reduced-density amorphous InGaZnO<sub>4</sub> (ρ = 4.75 g cm⁻³), O atom (bonded to 4 Zn; 2.64 Å from the defect) at an O vacancy holding one H (charge -1; as H on metal; the missing O was bonded to 2 In and 1 Zn; nearest metals In at 2.1 Å, In at 2.1 Å, Zn at 2.2 Å, Zn at 2.7 Å and Zn at 3.6 Å)
functional: r2SCAN
remark: not checked against measurements; a learned potential made the glass; metals trap two of the electrons, and in HSE06 such forms are almost never as stable as charge +1; without the cell's charged background, about 0.2 eV higher per unit of positive charge; with the core hole its sign may differ
ΔE<sub>B</sub>(O 1s, initial state) with respect to the pristine-film O average: -0.33 eV
O 1s binding energy shift without final-state effects, relative to the same atom in the absence of the defect: -0.23 eV